The reaction Si-N + H2S → Si-SH + H-N of one molecule with one Si-N bond in hydrogenated amorphous silicon nitride (a-SiN:H, 20 at.% H, Si44N62H26 supercell) (at one 1.79 Å bond picked for a low transition state, for a low product and as typical, with the attacked Si bonded to 1 H and 3 N, and the leaving N to 1 H and 2 Si at angles of 109° and 136° to the bond) was studied in PBE0-D3(BJ) on r2SCAN+rVV10 geometries (remark: the glass is a bond-switching model), where its calculated zone-center band gap of the bare supercell before adding the molecule equals 6.19 eV, its calculated band gap Eg of the simulation cell (Γ point, pre-reactive complex) equals 6.03 eV, its calculated zone-centre energy gap of the cell at the reaction's saddle point equals 5.95 eV and its calculated Γ-point band gap of the product supercell equals 6.00 eV. Within HISS, Fe on C's site in C [Fd-3m] (net spin 1 μB at charge +1 and 0 μB at charge 0) (remark: such values missed their lab check) is found to have a FWHM at 0 K of the luminescence from electron capture by a centre of charge +1 of 0.22 eV and an emission FWHM at 0 K for hole capture in charge state 0 of 0.21 eV. Within PBEsol, As_i diffusion in 4H-SiC (path: the lowest for long-range travel within one plane, charge +1) (remark: a change of spin could lower the barrier; a rival form or path lies close; the supercell may bias an open shell's anisotropy; not checked against measurements) is found to have a strain derivative of the migration barrier for biaxial strain in the (001) plane (tensile positive) of 22 meV/%, a lowest (signed) strain coefficient of the migration energy among orientations, under uniaxial tension along [100] of 5 meV/% and a largest (most positive) strain coefficient of the migration energy among orientations, under uniaxial tension along [100] of 16 meV/%. Within PBEsol on r2SCAN+rVV10 geometries, the La_Hf–V_O defect pair at a 90° head-to-tail domain wall on the (011) plane of ferroelectric Hf0.5Zr0.5O2 (Pca21) (a twin that exchanges b and c, by the operation (a,c,b), cations ordered in planes that alternate along a, charge +1, defect at (0, 0, 0) and (0.25, -0.25, -0.25) of the non-polar parent's cell, 3-fold O site, one defect per 75 Å² of wall) (remark: not checked against measurements; the periodic cell distorts the wall's potential step; the wall slides freely from some places; uncorrected for its images' field, which can attract the wall) is found to have a defect–domain-wall binding energy (positive = attractive) of 0.584 eV.